First-principles data

ordered W$_{0.6}$Mo$_{0.4}$Si$_{2}$ [C2/m, no. 12] was studied in SevenNet-0 (machine-learned potential), where its incompressibility equals 215 GPa. Within PBE, Rh3AgB4 [Pmm2] (+1% uniaxial strain along [001]) is found to have a density of states within about 0.2 eV of the Fermi energy of 0.621 states/eV per atom.